First-principles data

With PBEsol on HSE06 geometries, we obtain for interstitial H (charge +1; 2.6 Å into the Si from the interface; nearest its centre are H at 0.0 Å, Si at 1.6 Å and Si at 1.6 Å) in a stack of SiO2/Si(111) interface (remark: atoms' shifts narrowly missed their lab check; one small model of the interface) a defect-induced initial-state Si 2p binding-energy shift averaged over 2 atoms 1.6 Å from the defect center of 1.04 eV, a defect-induced initial-state Si 2p binding-energy shift averaged over 3 atoms 3.0 Å from the defect center of 0.43 eV, a defect-induced initial-state Si 2p binding-energy shift averaged over 2 atoms 3.1 Å from the defect center of 0.44 eV, a defect-induced initial-state Si 2p CLS of a single atom at 3.2 Å from the centre of the defect of 0.43 eV, a defect-induced initial-state Si 2p binding-energy shift averaged over 3 atoms 3.9 Å from the defect center of 0.36 eV and a defect-induced initial-state Si 2p binding-energy shift averaged over 2 atoms 4.0 Å from the defect center of 0.35 eV.
With PBEsol on HSE06 geometries, we obtain for an O vacancy (charge 0; 1.6 Å into the amorphous SiO2 from the SiO2/HfO2 interface nearest the channel's upper face; nearest its centre are Si at 1.4 Å, Si at 1.4 Å and O at 2.1 Å) in a stack of HfO2 on Si(110) with an interfacial SiO2 layer (remark: atoms' shifts narrowly missed their lab check; one small model of the interface) a defect-induced initial-state Si 2p binding-energy shift for one atom 1.4 Å from the defect center (lower-valued of 2 site types at that distance) of -0.16 eV, an initial-state contribution to the defect-induced Si 2p binding-energy shift ΔEB of an individual atom 1.4 Å from the defect center (algebraically higher of 2 distinct shifts at that distance) of -0.10 eV, a defect-induced initial-state O 1s CLS of a single atom at 2.1 Å from the centre of the defect of 0.07 eV, a defect-induced initial-state O 1s CLS of a single atom at 2.4 Å from the centre of the defect of 0.07 eV, a defect-induced initial-state O 1s CLS of a single atom at 2.5 Å from the centre of the defect of -0.05 eV and a defect-induced initial-state O 1s binding-energy shift averaged over 2 atoms 2.6 Å from the defect center of -0.03 eV.
With PBEsol on HSE06 geometries, we obtain for a Si dangling bond (backed by three C) (charge +1; 1.1 Å into the 4H-SiC from the interface at the Si face (0001) of 4H-SiC; nearest its centre are Si at 0.0 Å, C at 1.8 Å and C at 1.8 Å) in a stack of nitrided SiO2 on the (0001) and (000-1) faces of 4H-SiC (remark: atoms' shifts narrowly missed their lab check; one small model of the interface) a defect-induced initial-state Si 2p CLS of a single atom at 3.2 Å from the centre of the defect of 0.51 eV, a defect-induced initial-state C 1s binding-energy shift averaged over 3 atoms 3.3 Å from the defect center of 0.51 eV and a defect-induced initial-state N 1s CLS of a single atom at 3.5 Å from the centre of the defect of 0.48 eV.